Within r2SCAN+rVV10, P6_3mc ZnO(11-20) on a Pna2_1 CdP2(100) substrate is found to have a W_sep of 0.892 J/m2, a minimum interfacial distance of 2.33 Å and an interface dipole Δ of 0.324 eV.
Within r2SCAN+rVV10, I4_1/amd Sn(110) on a Pm-3n Cr3Si(111) substrate is found to have a W_sep of 2.90 J/m2, a minimum interfacial distance of 2.61 Å and a contact potential difference of 0.380 eV.
Within r2SCAN+rVV10, P6_3/mmc NbSe2(0001) on a P4_2/mnm GeO2(100) substrate (remark: this method failed a lab check: work of separation) is found to have a W_sep of 0.301 J/m2.
Pm-3n W(100) on a P6_3/mmc C(0001) substrate, lattice match 2 was studied in r2SCAN+rVV10, where its W_sep equals 0.958 J/m2, its minimum interfacial distance equals 2.29 Å and its contact potential difference equals 0.750 eV.
Ibam Ba2ZnBi2(010) on an I222 Ag2BaSnSe4(001) substrate was studied in r2SCAN+rVV10, where its W_sep equals 0.573 J/m2, its minimum interfacial distance equals 3.06 Å and its interface dipole Δ equals -1.48 eV.
R-3m B6O(01-12) on a P4_2/nmc HfO2(100) substrate was studied in r2SCAN+rVV10, where its W_sep equals 2.86 J/m2, its minimum interfacial distance equals 1.44 Å and its interface dipole Δ equals 1.62 eV.
Within r2SCAN+rVV10, R-3c LaAlO3(10-14) on a Pnma LaRhO3(100) substrate is found to have a W_sep of 3.78 J/m2, a minimum interfacial distance of 1.91 Å and an interface dipole Δ of -0.0117 eV.
Within r2SCAN+rVV10, I4_1/amd ThCl4(001) on a Pm-3m SrTiO3(100) substrate is found to have a W_sep of 1.08 J/m2, a minimum interfacial distance of 2.39 Å and an interface dipole Δ of 1.61 eV.